Simulation summary

| compound | space group | system | functional | remark | result |
|---|---|---|---|---|---|
| tetragonal Mg$_{12}$In$_{3}$Ga | P4/mmm | neutral antisite In on the Mg sublattice (site 3 of 5), 32-atom cell | r2SCAN | - | N(E) within ~0.4 eV of E$_{F}$ 0.364 states/eV per atom |
| CrAl$_{12}$ | - | (001)-oriented film, about 8 Å thick | rMS-RPBEl | doubtful | workfunction 3.9 eV |
| monoclinic Sc$_{3}$AlSe$_{4}$Te$_{2}$ | C2 | - | HSE06 | - | bulk modulus K 48 GPa |
| tetragonal Mn$_{3}$FePt$_{2}$Al$_{6}$ | I4mm | - | PBEsol | - | net spin moment 0.4 μB/atom |
| Ba3SrSeTe3 | Amm2 | - | PBEsol | - | V/N 39 Å3/atom |
| monoclinic Ca$_{3}$Pt$_{6}$B$_{2}$Si | C2/m | neutral Ca vacancy (20-fold site), 36-atom cell | r2SCAN | - | N(E) within ~0.4 eV of E$_{F}$ 0.294 states/eV per atom |
| rhombohedral HfTiN$_{2}$ | R$\bar{3}$m | (11$\bar{2}$0) face, 9.3 Å film | r2SCAN | - | workfunction 2.9 eV |
| trigonal Al$_{2}$AsSb | P3m1 | - | PBEsol | - | computed maximum bandgap in the neighbourhood of the Fermi energy 0.472 eV; computed energy gap between occupied and unoccupied states 0.472 eV |